First-principles data

(112̄0) Ga₃InP₃Sb surface (P3m1), 4.0 Å film by HISS+SOC -> VBM depth below vacuum 6.1 eV
(112̄0) ZnCdBa₂O₂S₂ surface (P3m1), 4.1 Å film by PBEsol+D3(BJ) -> VBM depth below vacuum 4.1 eV
(010) Ba₂Se₃ surface (P1̄), 4.9 Å film by r²SCAN+SOC -> VBM depth below vacuum 4.2 eV
Fr2RbSb (P63/mmc), (0001) surface, 18.0 Å film by r2SCAN meta-GGA -> VBM depth below vacuum 1.8 eV
GaAl4P4As (Imm2), (100) surface, 5.8 Å film by TASK -> VBM depth below vacuum 5.7 eV
(0001) α-Ga₂O₃ surface (R3̄c), 6.7 Å film by DFT (PBEsol) -> VBM depth below vacuum 7.2 eV
CaO₄Cl₂ (Ccce), ultrathin sheet, 1 layer by rVV10 -> VBM depth below vacuum 5.0 eV
VCoAs, (110) film, about 8 Å thick (on the ordered crystal's own axes), with Ir for the outermost Co by HSE06 hybrid DFT -> VBM depth below vacuum 5.2 eV
SnMnSe₄ (P2/m), ultrathin sheet, 1 layer by HSE06 hybrid DFT -> VBM depth below vacuum 6.0 eV
(100) BiCuS₂ surface (Fdd2), 7.6 Å film by MS-PBEl -> VBM depth below vacuum 4.3 eV
MgZnS2 (Pnma), (001) surface, 13.7 Å film by PBEsol+D3(BJ) -> VBM depth below vacuum 5.7 eV
(100) Al₅As₃Sb₂ surface (Imm2), 8.3 Å film by HISS -> VBM depth below vacuum 5.9 eV
NiAs-type MgSe (P63/mmc), (11-20) surface, 11.5 Å film by DFT (PBEsol) -> VBM depth below vacuum 5.9 eV
(112̄0) Ca₃SeC₃ surface (P6̄m2), 10.1 Å film by sX-LDA -> VBM depth below vacuum 3.5 eV
TeSe (P212121), (001) surface, 11.2 Å film by AM05 -> VBM depth below vacuum 4.6 eV
ZnYPS, Se_S in a sheet, 1 in 8 by HSE06 hybrid DFT (remark: doubtful) -> VBM depth below vacuum 6.7 eV
InBiSe2 (R3m), (11-20) surface, 8.4 Å film by r2SCAN meta-GGA -> VBM depth below vacuum 4.8 eV
NiSn₂F₆ (P3̄), ultrathin sheet, 2 layers by HSE06 hybrid DFT -> VBM depth below vacuum 7.6 eV
PdMnO₄ (C2/m), ultrathin sheet, 1 layer by HISS (remark: not the ground state) -> VBM depth below vacuum 10.2 eV
AgNi2GaF8 (Cmmm), (100) surface, 10.0 Å film by WC -> VBM depth below vacuum 6.2 eV
(110) BaGeP₂ surface (I4̄2d), 20.3 Å film by HSE06 hybrid DFT -> VBM depth below vacuum 4.0 eV
(100) CaK₂Br₄ surface (C2/m), 6.1 Å film by r²SCAN+D3(BJ)-ATM -> VBM depth below vacuum 6.3 eV
(010) MnAgO₄ surface (P2₁/c), 12.5 Å film by DFT (PBEsol) -> VBM depth below vacuum 6.3 eV
(100) HgCd₂SSe₂ surface (I4̄m2), 8.5 Å film by DFT-LDA -> VBM depth below vacuum 5.8 eV